DFT results

## Cu2CdGeTe3Se (Cm, #8)
r2SCAN+rVV10 results
elastic tensor component C44: 31.5 GPa
elastic tensor component C55: 31.3 GPa
elastic tensor component C66: 14.6 GPa
elastic tensor component C15: -0.8 GPa
elastic tensor component C25: 0.6 GPa
elastic tensor component C35: -0.3 GPa